DFT results

[HSE06] wurtzite aluminum nitride, lithium dopant on an aluminum site complexed with a calcium dopant on an aluminum site (Li_Al–Ca_Al), charge 0, spin 1/2, about C1 symmetry, nucleus: N with 1 N at 1.39 Å, 2 Al at 1.95 to 1.96 Å and 1 Li at 1.96 Å, 1.39 Å from the atom with the most spin: ¹⁴N HFC principal value A_ii (lowest in magnitude) = -5.62 MHz, principal component of A(¹⁴N) with the second-largest magnitude = -6.28 MHz, A(¹⁴N) principal value (largest in magnitude) = 57.7 MHz, core contribution to A_iso(¹⁴N) = -20.7 MHz
[HSE06] h-boron nitride, carbon dopant on a boron site complexed with an aluminum dopant on a boron site (C_B–Al_B), at the measured lattice, charge 0, spin 1/2, about C1 symmetry, nucleus: N with 1 C at 1.40 Å and 2 B at 1.43 to 1.46 Å, 1.4 Å from the atom with the most spin: ¹⁴N HFC principal value A_ii (lowest in magnitude) = 0.90 MHz, principal component of A(¹⁴N) with the second-largest magnitude = -3.78 MHz, A(¹⁴N) principal value (largest in magnitude) = -3.83 MHz, core contribution to A_iso(¹⁴N) = -0.38 MHz
[HSE06] wurtzite GaN (P63mc), Mn on Ga's site next to interstitial Li, charge 0, spin 5/2, about Cs symmetry, nucleus: N with 1 Li at 1.94 Å, 3 Ga at 1.94 to 1.95 Å and 1 Mn at 2.15 Å, 2.15 Å from the atom with the most spin: ¹⁴N HFC principal value A_ii (lowest in magnitude) = 2.16 MHz, principal component of A(¹⁴N) with the second-largest magnitude = 2.26 MHz, A(¹⁴N) principal value (largest in magnitude) = 3.38 MHz, core contribution to A_iso(¹⁴N) = -0.27 MHz